## LaYNiCu (space group Amm2), (010) surface, 7.5 Å film
LDA results
computed band gap: 0.00 eV